Simulation summary

Calculations on TiW2O7 [Pnna] with r²SCAN+U+rVV10 yield a volume of 11.2 Å³/atom.
Calculations on Ba3Cu2Ga [Cmcm] with r²SCAN yield an energy of formation of -0.17 eV/atom.
Calculations on Fr4SrCdTe4 [I222] with r²SCAN+rVV10 yield a bulk modulus of 15 GPa.
Calculations on Mg3MoO6 [R3] with HSE yield a theoretical least direct gap of 4.02 eV.
Calculations on a (1 0 1) slab of Y12Fe2Ru3Pb [Immm] with r²SCAN yield a surface energy of 1.07 J/m2.
With r²SCAN, we obtain for Sc5MgSi [P4/mmm] (remark: the magnetic order is undecided) a largest atomic moment of 0.57 μB, a magnetisation of 0.03 T, a size of the spin polarisation at Fermi level of 13 % and a lead of parallel spins over the best other order of -33 meV per magnetic atom.
With r²SCAN, we obtain for W5Mo [Cmmm] a shear modulus of 156 GPa and a Young's modulus of 401 GPa.
Calculations on Mg3ScN3 [R-3] with r²SCAN yield a density of 3.11 g/cm³ and a cohesive energy of 4.44 eV/atom.
With GGA-PBEsol, we obtain for a (1 0 2) slab of YFe2Ge2 [I4/mmm] a surface energy of 1.75 J/m2.
With r²SCAN, we obtain for Al2Ge [Cmcm] a volume of 18.8 Å³/atom.
With r²SCAN, we obtain for VCo2Pt [Pmmn] a density of 12.15 g/cm³, an energy above competing phases of 143 meV/atom, a cohesive energy of 5.15 eV/atom and a states at Fermi level of 0.79 per eV per atom.
Calculations on CaLa2ZrSe6 [P2_1/c] with r²SCAN yield a volume of 26.8 Å³/atom.
Calculations on a (1 0 0) slab of K2Na2VMo3O12 [P4mm] with r²SCAN yield a surface energy of 0.87 J/m2.
Calculations on Sr2AgF7 [P-1] with r²SCAN yield a density of 4.17 g/cm³, an energy above competing phases of 43 meV/atom and a cohesive energy of 4.25 eV/atom.
With HSE, we obtain for Wadsley–Roth Nb9VO25 a theoretical band gap of 3.53 eV.
With r²SCAN, we obtain for Y7B3 [Pmma] a volume of 24.2 Å³/atom.